Calculated properties

clean silicon (001) surface with a 2×1 reconstruction, reaction GeH3CH3(g) → GeH2CH3* + H* (dissociative adsorption) at the two atoms of one dimer (bare Si and bare Si), surface supercell of 2.36 nm²
functional: transition-state theory on r2SCAN+rVV10
remark: this method missed its lab check on barriers
log rate (base 10, s⁻¹ per free site) with the gas at 1 Torr as the initial state, at 400 °C: 3.7
log rate (base 10, s⁻¹ per free site) with the gas at 1 Torr as the initial state, at 600 °C: 3.3
log rate (base 10, s⁻¹ per free site) with the gas at 1 Torr as the initial state, at 800 °C: 3.1
log rate (base 10, s⁻¹ per free site) with the gas at 1 Torr as the initial state, at 1000 °C: 3.0
log10(k/s⁻¹) from the adsorbed state at 400 °C: 10.0
log10(k/s⁻¹) from the adsorbed state at 600 °C: 10.5

clean strained Ge(001)-(2×1), ε∥ = −3.0%, reaction Si2H6(g) → Si2H5* + H* (dissociative adsorption) at the two atoms of one dimer (bare Ge and bare Ge), surface supercell of 2.41 nm²
functional: transition-state theory on r2SCAN+rVV10
remark: this method missed its lab check on barriers
log rate (base 10, s⁻¹ per free site) with the gas at 1 Torr as the initial state, at 300 °C: 1.4
log rate (base 10, s⁻¹ per free site) with the gas at 1 Torr as the initial state, at 400 °C: 1.4
log rate (base 10, s⁻¹ per free site) with the gas at 1 Torr as the initial state, at 500 °C: 1.5
log10(k/s⁻¹) from the adsorbed state at 300 °C: 8.3
log10(k/s⁻¹) from the adsorbed state at 400 °C: 8.9
log10(k/s⁻¹) from the adsorbed state at 500 °C: 9.4

clean Si(001)-(2×1) with one Ge substituted at the closest like top-layer site that is not bonded to the reaction site, reaction PH3(g) → PH2* + H* (dissociative adsorption) at the two atoms of one dimer (bare Si and bare Si), surface supercell of 2.36 nm²
functional: transition-state theory on rev-vdW-DF2//r2SCAN+rVV10
remark: r2SCAN+rVV10 missed its lab check on barriers
log rate (base 10, s⁻¹ per free site) with the gas at 1 Torr as the initial state, at 600 °C: 4.5
log rate (base 10, s⁻¹ per free site) with the gas at 1 Torr as the initial state, at 800 °C: 4.2
log rate (base 10, s⁻¹ per free site) with the gas at 1 Torr as the initial state, at 1000 °C: 4.0

amorphous SiO2 with 4.1 OH/nm², reaction O-SiH2I* + H2O → O-SiH2(OH)* + HI (co-reactant's ligand exchange; following O-H* + SiH2I2 → O-SiH2I* + HI; the grafted Si is bonded to one O of the surface), surface supercell of 1.45 nm²
functional: transition-state theory on rev-vdW-DF2//r2SCAN+rVV10
remark: r2SCAN+rVV10 missed its lab check on barriers; one patch of a glass that a learned potential made
log rate (base 10, s⁻¹ per free site) with the gas at 1 Torr as the initial state, at 100 °C: -2.2
log rate (base 10, s⁻¹ per free site) with the gas at 1 Torr as the initial state, at 200 °C: -1.6
log rate (base 10, s⁻¹ per free site) with the gas at 1 Torr as the initial state, at 300 °C: -1.2
log rate (base 10, s⁻¹ per free site) with the gas at 1 Torr as the initial state, at 400 °C: -0.9
log10(k/s⁻¹) from the adsorbed state at 100 °C: 2.3
log10(k/s⁻¹) from the adsorbed state at 200 °C: 4.2

bare a-InGaZnO4, etch step PF3(g) → F (on 1 In and 1 Zn) + PF2 (on 1 O) (PF3 breaking its P-F bond), in-plane cell area of 1.16 nm²
functional: transition-state theory on HSE06-D3(BJ)//r2SCAN+rVV10
remark: not checked against measurements; one patch of a glass that a learned potential made
log10 of the rate of passage through the TS in s⁻¹ per free site from the gas-phase reactant at 1 Torr and 25 °C: 2.6
log10 of the rate of passage through the TS in s⁻¹ per free site from the gas-phase reactant at 1 Torr and 250 °C: 1.7
log10 of the rate of passage through the TS in s⁻¹ per free site from the gas-phase reactant at 1 Torr and 600 °C: 1.4
log10(k/s⁻¹) for barrier crossing from the adsorbed state at 25 °C: 3.7
log10(k/s⁻¹) for barrier crossing from the adsorbed state at 250 °C: 6.9
log10(k/s⁻¹) for barrier crossing from the adsorbed state at 600 °C: 8.6

H-covered GaN(0001), reaction Ga(CH3)3(g) + H* → Ga(CH3)2* + CH4(g) (exchange with a surface group; the molecule's C atom bonds to the surface group's H atom, and the rest of the molecule stays on the surface) at a surface Ga atom, H on three top atoms in four, 1.05 nm² cell
functional: transition-state theory on HSE06-D3(BJ)//r2SCAN+rVV10
remark: not checked against measurements; other bonds change too
log rate (base 10, s⁻¹ per free site) with the gas at 1 Torr as the initial state, at 700 °C: -5.2
log rate (base 10, s⁻¹ per free site) with the gas at 1 Torr as the initial state, at 900 °C: -4.2
log rate (base 10, s⁻¹ per free site) with the gas at 1 Torr as the initial state, at 1100 °C: -3.5

4H-SiC(0001) with a monolayer of H (one on each outermost Si atom), etch step (*C)3SiH + HCl(g) → (*C)2SiHCl + *CH (HCl breaking the Si-C back bond), in-plane cell area of 0.98 nm²
functional: transition-state theory on HSE06-D3(BJ)//r2SCAN+rVV10
remark: r2SCAN+rVV10 missed its lab check on barriers; on the hexagonally stacked one of this polytype's two terraces
log10 of the rate of passage through the TS in s⁻¹ per free site from the gas-phase reactant at 1 Torr and 25 °C: -39.2
log10 of the rate of passage through the TS in s⁻¹ per free site from the gas-phase reactant at 1 Torr and 250 °C: -21.2
log10 of the rate of passage through the TS in s⁻¹ per free site from the gas-phase reactant at 1 Torr and 600 °C: -11.5
log10(k/s⁻¹) for barrier crossing from the adsorbed state at 25 °C: -33.9
log10(k/s⁻¹) for barrier crossing from the adsorbed state at 250 °C: -15.1

β-ZrF4 (100) facet, ligand transfer F* + SiCl4 → Cl* + SiFCl3, which hands Cl to a top Zr atom (originally bonded to 6 F), cell area 1.54 nm²
functional: transition-state theory on rev-vdW-DF2//r2SCAN+rVV10
remark: r2SCAN+rVV10 missed its lab check on barriers
lg(r/s⁻¹) per free surface site at 150 °C, starting from the gas at a pressure of 1 Torr: -7.3
lg(r/s⁻¹) per free surface site at 250 °C, starting from the gas at a pressure of 1 Torr: -5.9
lg(r/s⁻¹) per free surface site at 350 °C, starting from the gas at a pressure of 1 Torr: -4.9
log10(k/s⁻¹) from the adsorbed state at 150 °C: 0.8
log10(k/s⁻¹) from the adsorbed state at 250 °C: 2.9
log10(k/s⁻¹) from the adsorbed state at 350 °C: 4.3